Computed values

rhombohedral barium zincate (R$\bar{3}$m) was studied in DD-r2SCANH, where its computed band gap E$_g$ equals 5.13 eV.
Within HSE06, InAlP2 (P3m1) (at 2 GPa) is found to have a computed band gap E$_g$ of 2.18 eV. In the lab, Al0.5In0.5P (alloy, F-43m) shows a smallest direct gap of 2.61 eV (film, 6e+17 carriers per cm³, p-type cladding layer in laser structure, photoreflectance).